LaPrMo4Si4C2 [I4/mmm] was studied in PET-OMat-S (machine-learned potential), where its bulk modulus B0 equals 162 GPa.